Computed values

Calculations on Hg4SSe3 (#31) with CAM-B3LYP yield a calculated largest Eg near the Fermi energy of 2.147 eV and a calculated energy separation between the highest filled and lowest empty states of 2.147 eV. Calculations on In2AlSb3 (#44) with GGA-PBEsol yield a mean atomic volume of 32.7 Å^3/atom. Calculations on a V_Ba[0] center in Ba2Ag2AsSb (#187) (24-atom simulation cell, with respect to the elemental phases) with MS-B86bl (remark: doubtful: it includes the strain energy of another functional's geometry) yield a ΔEf of 3.77 eV. Calculations on a N_i[0] center in GaAl4B3N8 (#8) (48 atoms per supercell) with r2SCAN+D3(BJ)-ATM (remark: doubtful: the cell isn't fully relaxed) yield a total spin magnetic moment of the cell of 1 μ_B and a largest atomic spin magnetic moment of 0.246 μ_B. Calculations on a V_Sb[0] center (site 4 of 6) in InAl5Sb6 (#156) (48-atom simulation cell, with respect to the elemental phases) with AM05 (remark: doubtful: it includes the strain energy of another functional's geometry) yield a ΔEf of 3.26 eV. With PET-MAD-S 1.6 (machine-learned potential), we obtain for TaRu6Ga5 (#65) a heat of formation of -0.44 eV per atom. Calculations on the (11-20) surface of KZnSb (P-6m2) (6.7 Å film) with HSE yield a calculated minimum direct band gap of 1.284 eV. Calculations on the (001) surface of Ti3W (#63) (film thickness 6.6 Å) with HSE12s yield a density of states N(E) averaged over approximately EF ± 0.2 eV of 1.174 states/eV per atom. Calculations on a Br_Te center in WMo3Se6Te2 (#25) (sublattice concentration 1/4) with r2SCAN+rVV10 (remark: doubtful: it includes the strain energy of another functional's geometry) yield an energy of substitution of 0.35 eV. With WC, we obtain for an I_Cl center in Tl3ClBr2 (#12) (sublattice concentration 1/5) (remark: doubtful: it includes the strain energy of another functional's geometry) an energy of substitution of 0.47 eV. With PET-OMat-S (machine-learned potential), we obtain for Ni2AuIn (#183) a heat of formation of -0.03 eV per atom. Calculations on a V_Rb[0] center (12-fold site) in Rb5H3Cl2 (#12) (30-atom simulation cell, with respect to the elemental phases) with SCAN+rVV10 (remark: doubtful: it includes the strain energy of another functional's geometry) yield a ΔEf of 3.23 eV. With GGA-PBEsol, we obtain for a Cr_i[0] center in Zn2Cr3AlSe8 (#166) (28 atoms per supercell) (remark: doubtful: the moment doesn't fit the electron count, so bands are partly filled on this k-mesh) a total spin magnetic moment of the cell of 22.59 μ_B and a largest atomic spin magnetic moment of 3.627 μ_B. With r²SCAN, we obtain for HfZrV2Se8 (#12) (remark: doubtful: differences from other cells or methods may come from unequal k-meshes, smearings or other settings) a spin polarization near the Fermi level of 69.16 %. With r2SCAN+SOC, we obtain for the (110) surface of AgCu6 (Immm) (8.4 Å film) an electron work function of 4.73 eV. Calculations on Co4Se3S5 (R3) with SCAN yield a density of states N(E) averaged over approximately EF ± 0.4 eV of 0.755 states/eV per atom.